Simulation summary

We ran PET-OMAD-S (machine-learned potential) on Al4P3As (R3m) and found that its lowest optical phonon frequency at Γ (imaginary shown as negative) is 64.37 1/cm.

We ran DFT-PBEsol on GaAlO₃ (Cm) and found that its harmonic average of the effective mass of holes over crystal directions is 3.402 m_0.

When Ag₃TaSb₂O₉ (P3̄m1) is calculated with MACE-MPA-0+D3(BJ) (machine-learned potential), the elastic stiffness constant C44 is 99.98 GPa.

We ran SCAN on MoVS₂Se₂ (P6̄m2) (+1.2% (0001) biaxial strain) and found that its magnetic moment per atom is 0.17 μ_B/atom.

When Cr₈Fe₁₅C₆ (Fm3̄m) is calculated with DFT-PBE, the enthalpy of formation is -0.01 eV per atom.

We ran DFT-PBE on Ni (Fm3̄m) and found that its total DOS at the Fermi energy is 1.679 states/eV per atom, its ⟨vF⟩ is 2.941 10⁵ m/s, its spin polarization P close to the Fermi level is -79.16 %, its Voigt–Reuss–Hill shear modulus is 97.44 GPa, its polycrystalline Young's modulus (Hill) is 251.3 GPa and its elastic stiffness constant C11 is 281.4 GPa. Experiment gives Ni (Fm-3m) a shear modulus of 76 GPa (fcc), a Young's modulus of 200 GPa (annealed) and a C11 of 250 GPa (298 K).

We ran DFT-PBE on RuIr₂Co (C2/m) and found that its magnetic moment per atom is 0.35 μ_B/atom.

We ran rev-vdW-DF2 on Pb₃Ge₂ (R3̄m) and found that its DOS within ~0.2 eV of EF is 0.523 states/eV per atom.

When CdZn2O3 (Imm2) (+0.75% biaxial strain in the (100) plane) is calculated with PET-OMAD-S (machine-learned potential), the cell volume per atom is 13.2 Å3/atom.

When ZrTiMo4N6 (P-3m1) is calculated with DFT-PBE, the calculated electronic band gap is 0.00 eV.

When In₂GaTe₂Se (Immm) (1 GPa) is calculated with DFT (r2SCAN), the cell volume per atom is 26.6 Å3/atom.

When HfTi₃Si₄ (Pmmm) (+3% (010) biaxial strain) is calculated with DFT-PBEsol, the calculated electronic band gap is 0.00 eV.

We ran MACE-MPA-0 (machine-learned potential) on Pd6GeSi2 (P-62m) and found that its elastic stiffness constant C44 is 83.12 GPa, its VRH Poisson's ratio is 0.382, its vL (polycrystal) is 4.835 km s⁻¹, its speed of sound (shear waves, polycrystal) is 2.115 km s⁻¹ and its Debye temperature (elastic) is 289.4 K.

When CsCl-type CsBr (Pm-3m) (at 6 GPa) is calculated with DFT (r2SCAN), the calculated minimum vertical band gap is 5.035 eV. As measured, CsBr (CsCl type, Pm-3m) at ambient pressure has a band gap of 7.3 eV (mostly low-temperature values).

When rock-salt NiO is calculated with DFT-PBEsol (remark: not the ground state), the magnetic moment per atom is 0.54 μ_B/atom.

When Ca₂Bi₂Se₅ (P3̄m1) (fixed Pb₂Bi₂Se₅ cell) is calculated with r²SCAN+rVV10, the electron effective mass m* is 0.25 m_0.

When GeSiO₄ (Cc) (+2% biaxial strain parallel to (100), zero out-of-plane strain) is calculated with HSE06@PBE, the calculated minimum vertical band gap is 6.546 eV.

We ran vdW-DF-C09 on TaVC (P3m1) and found that its cell volume per atom is 12.2 Å3/atom.

We ran MACE-MPA-0 (machine-learned potential) on Mg₂ZnO₃ (P3m1) (P3m1-ordered, unlike-pair fraction 33%) and found that its cell volume per atom is 12.2 Å3/atom.

When cubic CsPbBr3 (Pm-3m) (-2.4% uniaxial strain along [111]) is calculated with DFT-PBE, the calculated electronic band gap is 1.46 eV.

When Cd2Zn2Se3Te (Pmm2) (+3.6% shear strain between [001] and [010]) is calculated with HSE06@PBE, the calculated electronic band gap is 1.12 eV.

We ran DFT-PBE on a sheet of ZrPtS₂Se₂ (in-plane uniaxial ε = +3%, ⊥ shortest lattice translation, other dimensions kept constant) (remark: doubtful) and found that its electron affinity χ is 4.83 eV.

We ran LAK on Hf4SSe7 (Cm) (-1.2% biaxial strain in the (100) plane) and found that its harmonic average of the effective mass of holes over crystal directions is 0.283 m_0.

We ran rev-vdW-DF2 on W₄SeTe₇ (P3m1) (-2% (0001) biaxial strain) and found that its strain energy per atom is 10.59 meV atom⁻¹ and its mean in-plane normal stress in the tension-positive convention is -3.495 GPa.